Simulation summary

According to r2SCAN+U, MnMg14SrO16 (#47) has an energy offset ΔE to the next same-spin valence band of 0.93 eV.